DFT results

At the r²SCAN level, an In atom (bonded to 6 O at 2.09 to 2.27 Å) in amorphous In-Ga-Zn oxide (In:Ga:Zn = 2:1:1) (defect-free, quenched sample 7) (remark: such values missed their lab check, which had only other elements; a learned potential made the glass) shows a ¹¹⁵In C_Q of -112 MHz and an EFG tensor asymmetry of 0.52.
According to r2SCAN+rVV10//rev-vdW-DF2, the reaction Ru(CH3CH(CH2)CH3)F4* + H* → RuF4* + CH3CH(CH3)CH3* on Al-terminated RuAl(100) (remark: this method puts whole depositions too far uphill) has a Δ<sub>r</sub>E for separately adsorbed species of -0.54 eV.
At the r2SCAN ΔSCF on r2SCAN+rVV10 geometries level, a surface Hf atom (bonded to 6 O, and to O of the adsorbate; 1.6 Å below the adsorbate-free surface's top heavy atom) beside the adsorbed product of the step (O)2HfCl2* + H2O → (O)2HfCl(OH)* + HCl (earlier: HfCl4 binds at O-H and loses Cl as HCl, then the grafted group loses Cl as HCl to another O-H) on hydroxylated monoclinic HfO2(-111), with 2.3 terminal OH and 2.3 bridging OH per nm² (coverage 0.76 per nm²) (remark: its lab check passed, but had no case like this; the product may have lower forms; less sure for a transition metal in a compound) shows a Hf 4f7/2 core-level shift with respect to the substrate line of 0.31 eV, an initial-state Hf 4f7/2 chemical shift referenced to the substrate signal of 0.24 eV and a Hf 4f7/2 core-level shift from the substrate line (final-state part only) of 0.07 eV.
At the r2SCAN with a full core hole level, an O atom (neighbours Ga at 1.86 Å (which has 4 O), In at 2.15 Å (6 O), In at 2.35 Å (6 O), In at 2.45 Å (6 O)) in amorphous InGaZnO4 (cooled at 270 K/ps) (defect-free, quenched sample 1, 1 eV broadening, energy scale calibrated to ZnO's measured peak) (remark: not checked against measurements; a learned potential made the glass) shows an O K-edge absorption cross section at the 1st of 5 peaks of 1.29 Mb, a σ<sub>abs</sub> at O K-edge peak 2 of 5 of 0.76 Mb, an O K-edge XAS peak height (absolute cross section, 3rd of 5 peaks) of 0.65 Mb, a σ<sub>abs</sub> at the 4th of 5 O K-edge maxima of 0.45 Mb and a σ<sub>abs</sub> at the 5th of 5 O K-edge maxima of 0.45 Mb.
At the rev-vdW-DF2 with HSE06 band edges level, rhodium replacing silicon (Rh<sub>Si</sub>) in ordered Ge<sub>0.25</sub>Si<sub>0.75</sub> in P-4m2 (at the 1c position of the ordered alloy, a site surrounded by 4 Si at 2.36 Å on average, with chemical potentials set to their elemental values) (remark: not checked against measurements) shows a defect formation enthalpy with the Fermi energy at midgap of 0.42 eV and a most stable charge state with the Fermi level at midgap of 1 e.
At the scalar-relativistic r2SCAN level, a two-atom system of uncharged Ar and I in free space (lowest-energy electronic solution found, head-on encounter, energy as E<sub>CM</sub>) (remark: not checked against measurements) shows a closest-approach distance at 1 eV of 2.483 Å, a closest-approach distance at 3 eV of 2.180 Å, a closest-approach distance at 10 eV of 1.822 Å, a closest-approach distance at 30 eV of 1.491 Å, a closest-approach distance at 100 eV of 1.161 Å and a closest-approach distance at 300 eV of 0.862 Å.
According to r2SCAN on HSE06 geometries, the boron self-interstitial (B<sub>i</sub>) in cubic BN (charge +2, spin 1/2, about C3v symmetry, nucleus: N with 5 B at 1.48 to 1.71 Å, 1.48 Å from the atom with the most spin, mean of 3 alike) (remark: this charge is never the stable one) has a ¹⁴N nuclear quadrupole coupling constant of -1.12 MHz and a spin density integrated over the atom's Voronoi cell of 0.040 electrons.
According to transition-state theory on r2SCAN+rVV10, the reaction HfCp2Me2 → C12H15Hf* + H* (by C-H scission; HfCp2Me2 = bis(cyclopentadienyl)dimethylhafnium) at a full inhibitor layer of pyridine (bound by pyridine → pyridine*; 2.5 per nm²) on bare Ru(0001) (1.57 nm² cell, gas at 10 Pa) (remark: not checked against measurements; assumes that the H is carried off; the inhibitors move aside, over an unknown barrier; with estimated vibrations) has a log10 of the net rate per site in s⁻¹ at 150 °C, ignoring competing reactions of -11.3, a log10 of the net rate per site in s⁻¹ at 250 °C, ignoring competing reactions of -9.8 and a log10 of the net rate per site in s⁻¹ at 350 °C, ignoring competing reactions of -8.8.
According to rev-vdW-DF2, BOC(CH3)(CHC(CH3)(O)) adsorbed on Ir(111) (remark: some starts fell apart, so it may be short-lived) has a smallest bond length between B of the adsorbate and Ir of the surface of 2.08 Å, a smallest bond length between C of the adsorbate and Ir of the surface of 2.12 Å, a smallest bond length between O of the adsorbate and Ir of the surface of 2.11 Å, an internal B-O bond length of the adsorbate of 1.38 Å, a r<sub>max</sub>(O–C), adsorbate-internal bonds of 1.48 Å and a longest C–C bond in the adsorbed species of 1.55 Å.
According to unimolecular rate theory on r2SCAN-D4//PBE0-D3(BJ), gaseous CH3NC(CH3)NCH2 (10 Pa in N<sub>2</sub> carrier gas at 100 Pa) (remark: the same calculation in ωB97M-V missed its lab check on main-group rates; faster routes may be missing) has a log10 of the upper limit to the total single-step unimolecular decomposition rate in s⁻¹ at 100 °C of -20.9, a log10 of the upper limit to the total single-step unimolecular decomposition rate in s⁻¹ at 200 °C of -12.4, a log10 of the upper limit to the total single-step unimolecular decomposition rate in s⁻¹ at 300 °C of -6.8, a log10 of the upper limit to the total single-step unimolecular decomposition rate in s⁻¹ at 400 °C of -2.9 and a T at which k<sub>uni</sub>,max = 0.01 s⁻¹ (upper bound, all one-step unimolecular decomposition channels) of 430 °C.
At the PBEsol ΔSCF on r2SCAN geometries level, a vacancy of Si in HfSiO4 in I41/amd (charge -4, atom: O with 2 Hf at 1.93 to 1.97 Å, 1.7 Å from the defect) (remark: such values missed their lab check) shows an O 1s core-level shift (CLS) referenced to the ideal bulk crystal of -3.13 eV.
According to harmonic transition-state theory on r2SCAN+rVV10//rev-vdW-DF2, SiCl<sub>3</sub>CH<sub>3</sub>(a) → SiCl<sub>2</sub>CH<sub>3</sub>(a) + Cl(a) on the Si-terminated (111) face of CoSi<sub>2</sub> (remark: the same calculation in rev-vdW-DF2 missed its lab check on barriers) has a log10(k<sub>f</sub>/s⁻¹) at 200 °C of 1.8, a log10(k<sub>f</sub>/s⁻¹) at 300 °C of 3.6, a log10(k<sub>f</sub>/s⁻¹) at 400 °C of 4.8, a log10 of the reverse rate coefficient in s⁻¹ per surface site at 300 °C, for unit coverages of the reacting species of -3.1 and a log₁₀ of the surface reaction probability per collision from the gas phase at 300 °C of -9.2.